Simulation summary

At the DD-r2SCAN level, Ca on Hf's site next to Nb on Hf's site in monoclinic HfO2 in P21/c (in its lowest form at each charge) (remark: the supercell may bias an open shell's anisotropy; not checked against measurements) shows a slope of the formation energy with tensile biaxial strain in the (001) plane (charge -2, Fermi level at the valence band top) of -189 meV/% and a slope of the formation energy with tensile strain under uniaxial stress along [100] (charge -2, Fermi level at the valence band top) of -134 meV/%.